Task: estimate the ωB97M-V//ωB97X-D3(BJ) result for the formation of PtH2(PF3)3 from Pt(PF3)3 and H2 by gas-phase oxidative addition (remark: this method missed its lab check on transition metals' reaction enthalpies; the path may end in a higher isomer of the product).
Answer: enthalpy change of the reaction at 298 K -14.3 kJ mol⁻¹, ΔG_r at 1 bar and 100 °C 31.8 kJ mol⁻¹, ΔG_r at 1 bar and 200 °C 44.4 kJ mol⁻¹, ΔG_r at 1 bar and 300 °C 57.1 kJ mol⁻¹ and ΔG_r at 1 bar and 400 °C 69.8 kJ mol⁻¹

Task: estimate the r²SCAN-D4//PBE0-D3(BJ) result for the gas-phase reaction Pd(hfac)2 + H2 → PdH(hfac) + Hhfac (hfac: hexafluoroacetylacetonato) (remark: not checked against measurements).
Answer: reaction enthalpy ΔH_r at T = 298 K 168.4 kJ mol⁻¹

Task: estimate the ωB97M-V//PBE0-D3(BJ) result for the gas-phase reaction TiEtCl3 → TiHCl3 + C2H4 (remark: not checked against measurements).
Answer: reaction enthalpy ΔH_r at T = 298 K 146.1 kJ mol⁻¹, Δ_rG (298 K, 1 bar) 104 kJ mol⁻¹, Δ_rG (500 K, 1 bar) 73 kJ mol⁻¹ and Δ_rG (700 K, 1 bar) 44 kJ mol⁻¹

Q: What does ωB97M-V//ωB97X-D3(BJ) give for the gas-phase ligand exchange MoH2Cp2 + SiH2I2 → MoHCp2I + SiH3I (remark: not checked against measurements)?
A: The enthalpy change of the reaction at 298 K is -11.5 kJ mol⁻¹, the ΔG_r at 1 bar and 100 °C is -10.1 kJ mol⁻¹, the ΔG_r at 1 bar and 200 °C is -9.5 kJ mol⁻¹, the ΔG_r at 1 bar and 300 °C is -8.9 kJ mol⁻¹ and the ΔG_r at 1 bar and 400 °C is -8.2 kJ mol⁻¹.

Task: estimate the r²SCAN-D4//ωB97X-D3(BJ) result for the gas-phase reaction Hf(N(CH3)2)3Cp + cyclo[OSiH2OSiH2] → Hf(OSiH2OSiH2N(CH3)2)(N(CH3)2)2Cp (second reactant: a molecular model of a siloxane ring of two Si; surface modeled: silica) (remark: not checked against measurements).
Answer: enthalpy change of the reaction at 298 K -196.4 kJ mol⁻¹

Q: What does ωB97M-V//PBE0-D3(BJ) give for the gas-phase reaction SeH(SMe) → Se + MeSH (remark: not checked against measurements)?
A: The reaction enthalpy ΔH_r at T = 298 K is 177.6 kJ mol⁻¹, the Δ_rG (298 K, 1 bar) is 143 kJ mol⁻¹, the Δ_rG (500 K, 1 bar) is 119 kJ mol⁻¹ and the Δ_rG (700 K, 1 bar) is 96 kJ mol⁻¹.

Task: estimate the r²SCAN-D4//PBE0-D3(BJ) result for the gas-phase reaction AlH2Br → AlH2 + Br (remark: not checked against measurements).
Answer: reaction enthalpy Δ_rH at T = 298 K 426.7 kJ mol⁻¹

Q: What does r²SCAN-D4//ωB97X-D3(BJ) give for the gas-phase silylation Ru(CH3)Cp(CO)2 + SiH4 → Ru(SiH3)(CH3)(CO)2 + CpH (remark: not checked against measurements)?
A: The enthalpy change of the reaction at 298 K is 170.2 kJ mol⁻¹.

Task: estimate the PBE0-D3(BJ) result for the gas-phase reaction Pt(acac)2 + H2O → Pt(OH)(acac) + Hacac (acac: acetylacetonato) (remark: not checked against measurements).
Answer: reaction enthalpy ΔH_r at T = 298 K 199.6 kJ mol⁻¹ and entropy of reaction at 298 K and 1 bar 81 J/(mol K)

Task: estimate the ωB97M-V//ωB97X-D3(BJ) result for the gas-phase ligand-exchange reaction BCl3 + Si2H6 → BHCl2 + SiH3SiH2Cl (remark: not checked against measurements).
Answer: enthalpy change of the reaction at 298 K -12.2 kJ mol⁻¹, ΔG_r at 1 bar and 100 °C -21.7 kJ mol⁻¹, ΔG_r at 1 bar and 200 °C -23.9 kJ mol⁻¹, ΔG_r at 1 bar and 300 °C -26.1 kJ mol⁻¹ and ΔG_r at 1 bar and 400 °C -28.2 kJ mol⁻¹

Q: What does RPBE//PBE0-D3(BJ) give for the gas-phase reaction Al(CH3)2F → Al(CH2)F + CH4 (remark: not checked against measurements)?
A: The reaction enthalpy Δ_rH at T = 298 K is 261.1 kJ mol⁻¹.

Q: What does r²SCAN-D4//ωB97X-D3(BJ) give for the gas-phase protolysis BBr3 + HI → BBr2I + HBr?
A: The enthalpy change of the reaction at 298 K is 15.8 kJ mol⁻¹.

Q: What does r²SCAN-D4//ωB97X-D3(BJ) give for the gas-phase reaction Ru(EtCp)2 + SiH(NH2)3 → RuH(EtCp) + Si(NH2)3(cyclo[C(CH2CH3)CHCHCHCH]) (second reactant: a molecular model of a hydride on nitride; surface modeled: silicon nitride) (remark: not checked against measurements)?
A: The enthalpy change of the reaction at 298 K is 353.5 kJ mol⁻¹.

Q: What does rev-vdW-DF2//PBE0-D3(BJ) give for the gas-phase reaction Rh(cod)Cp → Rh(cyclo[CH2CH2CHCHCH2CHCHCH])Cp + H (cod: 1,5-cyclooctadiene) (remark: not checked against measurements)?
A: The reaction enthalpy Δ_rH at T = 298 K is 360.0 kJ mol⁻¹.

Task: estimate the r²SCAN-D4//ωB97X-D3(BJ) result for the gas-phase reaction RuO4 + Si(OSiH3)3 → RuO3 + Si(O)(OSiH3)3 (second reactant: a molecular model of an E′ centre, which is a threefold Si with an unpaired electron; surface modeled: silica) (remark: not checked against measurements; the pair has a much lower bound form, so the molecule may stay on the site instead).
Answer: enthalpy change of the reaction at 298 K -46.0 kJ mol⁻¹

Task: estimate the PBE0-D3(BJ)//ωB97X-D3(BJ) result for the gas-phase silylation PtCl2(CO)2 + SiH4 → Pt(SiH3)Cl(CO)2 + HCl (remark: not checked against measurements).
Answer: enthalpy change of the reaction at 298 K -23.6 kJ mol⁻¹

Q: What does r²SCAN-D4//PBE0-D3(BJ) give for the gas-phase reaction Al(C2H5)F2 → AlHF2 + C2H4 (remark: the same calculation in ωB97M-V missed its lab check)?
A: The reaction enthalpy Δ_rH at T = 298 K is 133.7 kJ mol⁻¹.

Task: estimate the CCSD(T)//PBE0-D3(BJ) result for the gas-phase reaction GaMe2(OEt) → GaMe2(OH) + C2H4 (remark: not checked against measurements).
Answer: reaction enthalpy ΔH_r at T = 298 K 49.2 kJ mol⁻¹

Task: estimate the rev-vdW-DF2//PBE0-D3(BJ) result for the gas-phase reaction Mo((CH3)3CN)2(N(CH3)2)2 → Mo((CH3)3CN)2(N(CH3)2) + N(CH3)2 (remark: not checked against measurements).
Answer: reaction enthalpy Δ_rH at T = 298 K 317.8 kJ mol⁻¹

Task: estimate the ωB97M(2)//PBE0-D3(BJ) result for the gas-phase reaction Rh(thd)(cod) + H2 → RhH(cod) + Hthd (cod: 1,5-cyclooctadiene, thd: 2,2,6,6-tetramethyl-3,5-heptanedionato) (remark: not checked against measurements).
Answer: reaction enthalpy ΔH_r at T = 298 K 193.7 kJ mol⁻¹

Q: What does ωB97M-V//PBE0-D3(BJ) give for the gas-phase reaction WOBr3 → WBr3 + O (remark: not checked against measurements)?
A: The reaction enthalpy Δ_rH at T = 298 K is 656.5 kJ mol⁻¹.

Task: estimate the r²SCAN-D4//PBE0-D3(BJ) result for the gas-phase reaction SeH(tBu) → SeH2 + Me2C=CH2 (remark: not checked against measurements).
Answer: reaction enthalpy ΔH_r at T = 298 K 77.1 kJ mol⁻¹

Task: estimate the CCSD(T)//PBE0-D3(BJ) result for the gas-phase reaction InH2(iPr) → InH + C3H8 (remark: not checked against measurements).
Answer: reaction enthalpy ΔH_r at T = 298 K -45.1 kJ mol⁻¹

Q: What does ωB97M-V//ωB97X-D3(BJ) give for the gas-phase ligand-exchange reaction RuCl2(CO)3 + BH3 → RuHCl(CO)3 + BH2Cl (remark: not checked against measurements)?
A: The enthalpy change of the reaction at 298 K is -89.5 kJ mol⁻¹, the ΔG_r at 1 bar and 100 °C is -96.9 kJ mol⁻¹, the ΔG_r at 1 bar and 200 °C is -98.9 kJ mol⁻¹, the ΔG_r at 1 bar and 300 °C is -100.9 kJ mol⁻¹ and the ΔG_r at 1 bar and 400 °C is -102.8 kJ mol⁻¹.

Q: What does r²SCAN-D4//PBE0-D3(BJ) give for the gas-phase reaction Ge(vinyl)4 → GeH(vinyl)3 + C2H2 (remark: not checked against measurements)?
A: The reaction enthalpy ΔH_r at T = 298 K is 175.9 kJ mol⁻¹.

Task: estimate the r²SCAN+rVV10//PBE0-D3(BJ) result for the gas-phase reaction Al(N(CH3)2)2(Me-amd) → AlH(N(CH3)2)(Me-amd) + CH3NCH2 (Me-amd: N,N'-dimethylacetamidinate) (remark: not checked against measurements).
Answer: reaction enthalpy Δ_rH at T = 298 K 170.6 kJ mol⁻¹

Q: What does r²SCAN-D4//PBE0-D3(BJ) give for the gas-phase reaction AlH2(NCO) → AlH + HNCO (remark: not checked against measurements)?
A: The reaction enthalpy ΔH_r at T = 298 K is 279.4 kJ mol⁻¹.

Q: What does RPBE//PBE0-D3(BJ) give for the gas-phase reaction Al(C2H5)F2 → Al(C2H5)F + F (remark: not checked against measurements)?
A: The reaction enthalpy Δ_rH at T = 298 K is 621.3 kJ mol⁻¹.

Q: What does ωB97M-V//PBE0-D3(BJ) give for the gas-phase reaction SiCl3(NEtMe) → SiCl3(NHMe) + C2H4 (remark: not checked against measurements)?
A: The reaction enthalpy ΔH_r at T = 298 K is 77.0 kJ mol⁻¹, the Δ_rG (298 K, 1 bar) is 26 kJ mol⁻¹, the Δ_rG (500 K, 1 bar) is -9 kJ mol⁻¹ and the Δ_rG (700 K, 1 bar) is -44 kJ mol⁻¹.

Task: estimate the RPBE//PBE0-D3(BJ) result for the gas-phase reaction Al(hfac)Cl2 → AlCl2 + hfac (hfac: hexafluoroacetylacetonate) (remark: not checked against measurements).
Answer: reaction enthalpy Δ_rH at T = 298 K 492.0 kJ mol⁻¹

Q: What does r²SCAN-D4//ωB97X-D3(BJ) give for H + NbBr5 → HBr + NbBr4 (abstraction, gas phase) (remark: the same calculation in ωB97M-V missed its lab check on transition metals' reaction enthalpies)?
A: The enthalpy change of the reaction at 298 K is -132.4 kJ mol⁻¹.

Task: estimate the PBE0-D3(BJ)//ωB97X-D3(BJ) result for the gas-phase ligand-exchange reaction ZrF4 + Al(CH3)3 → Zr(CH3)F3 + Al(CH3)2F (remark: not checked against measurements).
Answer: enthalpy change of the reaction at 298 K 17.7 kJ mol⁻¹